Calculated properties

The reaction AsH* → As* + H* (decomposition of an adsorbed fragment; the group's H moves to a surface Ge atom that is bonded to its site) bridging neighbouring atoms of two dimers in one row (Ge and Ge) on otherwise clean Si(001)-2×1, with its top layer of Ge (2.36 nm² cell) was studied in r²SCAN+rVV10, where its saddle-point distance R(H···Ge) of the bond formed in the reaction equals 1.72 Å, its saddle-point distance R(As···H) of the bond broken in the reaction equals 2.05 Å and its lower bound on the imaginary frequency of the transition state equals 791 cm^-1.